formula & space group & case & method & calculated widest DOS gap near the Fermi level EF [eV] & calculated E_gap (HOMO-LUMO) [eV] \\
\hline
tetragonal InGaWO6 & P-42_1m & Zn_{Ga}, 1 in 4 & HSE06 & 2.942 & 0.000 \\